Simulation summary

PdSO3 [P21/m] by r2SCAN+rVV10 shifted to the HSE06 gap -> refractive index in the long-wavelength limit 2.12, optical dielectric constant 4.48, real part of the complex refractive index at 589 nm 2.21, static electronic birefringence 0.320, birefringence at a wavelength of 589 nm 0.391, Abbe number 14
Cd2TeO5 [C2/c] by r2SCAN shifted to the HSE06 gap -> refractive index in the long-wavelength limit 2.00, optical dielectric constant 3.99, real part of the complex refractive index at 589 nm 2.06, static electronic birefringence 0.034, birefringence at a wavelength of 589 nm 0.037, threshold energy for direct absorption of 1 per micrometer 3.21 eV
Fr₂CuCl₅ [I4mm] by r2SCAN+rVV10 shifted to the HSE06 gap -> refractive index in the long-wavelength limit 2.30, optical dielectric constant 5.31, static electronic birefringence 0.457, birefringence at a wavelength of 589 nm 0.909, threshold energy for direct absorption of 1 per micrometer 1.33 eV, calculated absorption threshold measured from the band-gap energy 0.26 eV
Bi₂AmO₄I [P4/mmm] by r2SCAN shifted to the HSE06 gap -> refractive index in the long-wavelength limit 2.33, optical dielectric constant 5.44, real part of the complex refractive index at 589 nm 2.42, static electronic birefringence 0.099, birefringence at a wavelength of 589 nm 0.119, threshold energy for direct absorption of 1 per micrometer 3.19 eV
MnH₂P₄O₁₂ [P2₁/c] by r2SCAN+U shifted to the HSE06 gap -> refractive index in the long-wavelength limit 1.58, optical dielectric constant 2.49, real part of the complex refractive index at 589 nm 1.59, static electronic birefringence 0.047, birefringence at a wavelength of 589 nm 0.048, Abbe number 78
Li₂PbCeBr₈ [P1̄] by r2SCAN+rVV10 shifted to the HSE06 gap -> refractive index in the long-wavelength limit 2.03, optical dielectric constant 4.10, real part of the complex refractive index at 589 nm 2.41, static electronic birefringence 0.127, birefringence at a wavelength of 589 nm 0.522, threshold energy for direct absorption of 1 per micrometer 2.06 eV
C4H16Cl6N2Sn [Pnnm] by r2SCAN+rVV10 shifted to the HSE06 gap -> refractive index in the long-wavelength limit 1.65, optical dielectric constant 2.73, real part of the complex refractive index at 589 nm 1.67, static electronic birefringence 0.011, birefringence at a wavelength of 589 nm 0.011, Abbe number 41
Ti₂I₅Br [Amm2] by r2SCAN+U+rVV10 shifted to the HSE06 gap -> refractive index in the long-wavelength limit 2.28, optical dielectric constant 5.20, real part of the complex refractive index at 589 nm 2.53, static electronic birefringence 0.185, birefringence at a wavelength of 589 nm 0.292, threshold energy for direct absorption of 1 per micrometer 2.28 eV
K₃Ti₈O₁₇ [Cm] by r2SCAN+U shifted to the HSE06 gap -> refractive index in the long-wavelength limit 2.18, optical dielectric constant 4.77, real part of the complex refractive index at 589 nm 1.92, static electronic birefringence 0.220, birefringence at a wavelength of 589 nm 0.843, threshold energy for direct absorption of 1 per micrometer 1.53 eV
Pm(CN₂)Cl [P2₁/m] by r2SCAN shifted to the HSE06 gap -> refractive index in the long-wavelength limit 2.09, optical dielectric constant 4.39, real part of the complex refractive index at 589 nm 2.15, static electronic birefringence 0.446, birefringence at a wavelength of 589 nm 0.495, Abbe number 28
Na₂InBS₄ [I4̄] by r2SCAN shifted to the HSE06 gap -> refractive index in the long-wavelength limit 2.17, optical dielectric constant 4.70, real part of the complex refractive index at 589 nm 2.26, static electronic birefringence 0.046, birefringence at a wavelength of 589 nm 0.042, Abbe number 16
Ca₄ZrTi₃Si₄O₂₀ [P1̄] by r2SCAN shifted to the HSE06 gap -> refractive index in the long-wavelength limit 1.91, optical dielectric constant 3.64, real part of the complex refractive index at 589 nm 1.95, static electronic birefringence 0.137, birefringence at a wavelength of 589 nm 0.158, Abbe number 30